F on O's site next to a vacancy of N in Si2N2O [Cmc21] (charge +1, spin 1/2, about C1 symmetry, nucleus: O with 2 Si at 1.60 to 1.64 Å, 3.82 Å from the atom with the most spin) was studied in r2SCAN on HSE06 geometries (remark: this charge is never the stable one), where its eQV_zz/h at the ¹⁷O nucleus equals -4.88 MHz and its integrated spin magnetization in the atom's Voronoi volume equals 0.039 electrons.
Within r2SCAN+rVV10, Si2H6 adsorbed on Si(100)-(2×1), with one Cl on each dimer atom (coverage 0.85 per nm², intact) (remark: at best metastable, as a reacted form is lower in r2SCAN+rVV10) is found to have a shortest nonbonded Si···Cl distance between adsorbate Si and surface Cl of 3.66 Å, a maximum change in Si–Si bond length upon adsorption of 0.005 Å and a maximum adsorption-induced Si–H bond length change of -0.001 Å.